Computed values

| Compound | Symmetry | Theory | Result |
|---|---|---|---|
| tetragonal Zn2PdMg3 | P4/mmm | r²SCAN | electrons per atom (filled shells, Pd 4d) 9.7; band centre from the Fermi level (filled shells, Pd 4d) -3.34 eV; electrons per atom (filled shells, Zn 3d) 10; band centre from the Fermi level (filled shells, Zn 3d) -7.69 eV |
| rhombohedral NbHf3C4 | R-3m | r²SCAN | electrons per atom (filled shells, Hf 5d) 2.8; electrons per atom (filled shells, Nb 4d) 3.8; electrons per atom (filled shells, C 2p) 3.3; band centre from the Fermi level (filled shells, C 2p) -3.45 eV |